Calculated properties

According to HSE06 on r2SCAN geometries, a Zn atom (with a share of the trapped electrons; neighbours O at 1.83 and 1.87 Å; nearest metal In at 2.59 Å; 2.25 Å from the defect) at an O vacancy (charge 0; the missing O was bonded to 2 In and 1 Zn; nearest metals In at 1.8 Å, Zn at 2.2 Å, In at 2.5 Å, Ga at 3.3 Å and In at 3.6 Å) in a-InGaZnO4 (low density, 4.75 g/cc) (remark: such values missed their lab check; a learned potential made the glass; includes a lasting rearrangement of the glass; the sign means little, as η is near 1) has a ⁶⁷Zn quadrupolar coupling constant C_Q of 45.5 MHz and an asymmetry η_Q of the quadrupole coupling tensor of 0.93. According to LAK on r2SCAN geometries, a Zn atom (bonded to 4 O; 3.50 Å from the defect) at interstitial H (charge -1; as H on metal; nearest metals Zn at 1.7 Å, Zn at 1.7 Å, In at 2.8 Å, Ga at 3.0 Å and Zn at 3.4 Å) in amorphous In-Ga-Zn oxide (In:Ga:Zn = 1:1:4) (remark: such values missed their lab check; a learned potential made the glass; usually not the lowest form at this charge; the sign means little, as η is near 1) has a ⁶⁷Zn quadrupolar coupling constant C_Q of 22.1 MHz. At the DFT-r2SCAN level, a Zn atom (bonded to 4 O at 1.90 to 2.27 Å) in amorphous In-Zn oxide (In:Zn = 1:1) (defect-free, quenched sample 1) (remark: such values missed their lab check; a learned potential made the glass) shows a ⁶⁷Zn quadrupolar coupling constant C_Q of 33.1 MHz and an asymmetry η_Q of the quadrupole coupling tensor of 0.35. According to HSE06 on r2SCAN geometries, a Zn atom (bonded to 4 O; 3.46 Å from the defect) at interstitial H (charge -1; as a hydroxyl; nearest metals Zn at 2.4 Å, Zn at 2.4 Å, In at 2.5 Å, In at 2.6 Å and Zn at 3.4 Å) in amorphous InZnO_x (In/Zn = 1/3) (remark: such values missed their lab check; a learned potential made the glass; it may ionize in a larger cell; metals trap two of the electrons, and in HSE06 such forms are almost never as stable as charge +1) has a ⁶⁷Zn quadrupolar coupling constant C_Q of 27.8 MHz. According to HSE06 on r2SCAN geometries, a Zn atom (bonded to 4 O; to 5 O without the defect; 3.71 Å from the defect) at an O vacancy holding one H (charge +1; as H on metal; the missing O was bonded to 4 Zn; nearest metals Zn at 1.8 Å, Zn at 1.8 Å, Zn at 2.4 Å, Zn at 2.9 Å and Zn at 3.1 Å) in amorphous In-Zn oxide (In:Zn = 1:5) (remark: such values missed their lab check; a learned potential made the glass) has a ⁶⁷Zn quadrupolar coupling constant C_Q of 25.6 MHz. According to DFT-r2SCAN, a Zn atom (bonded to 5 O; 3.29 Å from the defect) at an O vacancy holding one H (charge +1; as H on metal; the missing O was bonded to 1 In, 1 Ga and 1 Zn; nearest metals Ga at 2.0 Å, Zn at 2.3 Å, In at 2.7 Å, Zn at 3.3 Å and Zn at 3.5 Å) in amorphous In-Ga-Zn-O (In:Ga:Zn = 1:3:6) (remark: such values missed their lab check; a learned potential made the glass; includes a lasting rearrangement of the glass; the sign means little, as η is near 1) has a ⁶⁷Zn quadrupolar coupling constant C_Q of 13.3 MHz and an asymmetry η_Q of the quadrupole coupling tensor of 0.98. According to LAK on r2SCAN geometries, a Zn atom (bonded to 5 O; to 4 O without the defect; 3.63 Å from the defect) at an O vacancy (charge 0; the missing O was bonded to 3 In and 1 Ga; nearest metals Ga at 1.6 Å, In at 1.8 Å, In at 2.4 Å, In at 2.7 Å and In at 3.4 Å) in amorphous In-Ga-Zn-O (In:Ga:Zn = 3:1:1) (remark: such values missed their lab check; a learned potential made the glass) has a ⁶⁷Zn quadrupolar coupling constant C_Q of 26.2 MHz. At the LAK on r2SCAN geometries level, a Zn atom (neighbours O at 1.93, 2.02, 2.02 and 2.03 Å; nearest metal Zn at 2.93 Å; 3.92 Å from the defect) at interstitial H (charge +1; as a hydroxyl; nearest metals Zn at 2.3 Å, In at 2.5 Å, Zn at 2.6 Å, In at 2.7 Å and Zn at 3.2 Å) in amorphous In-Ga-Zn-O (In:Ga:Zn = 1:1:2) (remark: such values missed their lab check; a learned potential made the glass) shows a ⁶⁷Zn quadrupolar coupling constant C_Q of 17.3 MHz and an asymmetry η_Q of the quadrupole coupling tensor of 0.60.